compound & space group & case & method & remark & IP [eV] \\
\hline
Ge3SSeTe (010) & Cm & 5.9 Å thick layer & DFT-PBEsol & - & 4.78 \\
Hf3SSe2Te3 & R3 & sheet, 2 layers & r2SCAN+rVV10 & - & 4.90 \\
AlCoCl$_6$ & C2 & two-dimensional crystal, 3 layers & DFT-HSE06 & - & 8.51 \\
MgLa2HfO6 & - & (11-20) film, about 11 Å thick, with S for the outermost O & DFT-HSE06 & - & 7.71 \\
MoO$_2$Cl$_2$ (dichlorodioxomolybdenum(VI)) & - & two-dimensional crystal & HLE16 & - & 9.99 \\
CrInO$_3$(10$\bar{1}$1) surface & R$\bar{3}$ & 8.6 Å film & DFT-PBEsol & - & 4.68 \\
ordered MoS$_{0.5}$SeTe$_{0.5}$ & - & neutral Mo-site vacancy (VMo) (next to 2 S, 2 Se and 2 Te) in a sheet, 36-atom cell & DFT-HSE06 & doubtful & 4.92 \\
2H-barium nickel trioxide(11$\bar{2}$0) surface & - & 11.2 Å film & DFT-r2SCAN & - & 5.03 \\
ZrRb$_2$Br$_6$ & - & (111) thin film, about 12 Å thick (on the ordered crystal's own axes), with Tl for the outermost Rb & HISS & - & 8.03 \\
Ag$_5$F$_3$Br$_2$(100) surface & C2/m & 5.1 Å film & DFT-r2SCAN & - & 6.25 \\
ordered HfS$_{1.6}$Se$_{0.4}$ & C2/m & two-dimensional crystal, 1 layer & mTASK & - & 6.53 \\
PdCl2 & - & neutral Pd vacancy in a sheet, 36-atom cell & TASK & - & 6.79 \\
Fe2HfF8 & I-42m & (110) surface, 7.0 Å film & DFT-r2SCAN & - & 5.72 \\
PdBa$_2$PH(010) surface & P2$_1$/m & 8.8 Å film & DFT-r2SCAN & - & 2.58 \\
ZrLa$_2$CaO$_6$(10$\bar{1}$0) surface & R$\bar{3}$ & 6.9 Å film & r2SCAN+D3(BJ)-ATM & - & 5.31 \\
BaTeSe$_2$(001) surface & C2/c & 14.4 Å film & HSE12 & - & 5.56 \\
ordered Cd$_{0.5}$Zn$_{0.5}$S$_{0.75}$Te$_{0.25}$(11$\bar{2}$0) surface & R3m & 8.1 Å film & WC & - & 5.53 \\
RbCl$_3$(100) surface & P$\bar{1}$ & 16.5 Å film & HSE12s & - & 7.97 \\
FeYF$_6$(001) surface & Fm$\bar{3}$m & 12.3 Å film & DFT-HSE06 & - & 9.50 \\
NaAsS2 & C2/c & (001) surface, 5.5 Å film & vdW-DF2 & - & 5.60 \\
ordered GaP$_{0.4}$Sb$_{0.6}$(100) surface & Imm2 & 6.2 Å film & PBEsol+D3(BJ) & - & 4.91 \\
ordered Hf$_{0.6}$Ti$_{0.4}$Se$_2$ & C2/m & two-dimensional crystal, 1 layer & rVV10 & - & 5.46 \\
CaHfO$_3$ (calcium hafnium oxide) & R$\bar{3}$ & (11$\bar{2}$0) slab, 5.5 Å film & DFT-HSE06 & - & 6.86 \\
FeMgRb$_2$H$_6$(11$\bar{2}$0) surface & P$\bar{3}$m1 & 9.0 Å film & DFT-PBEsol & - & 2.51 \\